r2SCAN gives L12 PtNi₃ in Pm3̄m (ferromagnetic) an energy of formation of -0.09 eV per atom.
rev-vdW-DF2 gives ZrTiS3Se in Cm an energy of formation of -1.49 eV per atom.
LDA gives YPt2NiGa4 in R-3m (remark: doubtful: it includes the strain energy of another functional's geometry) an energy of formation of -0.64 eV per atom.
SOGGA11 predicts that In5P2As3 in I-4m2 has an energy of formation of -0.17 eV per atom.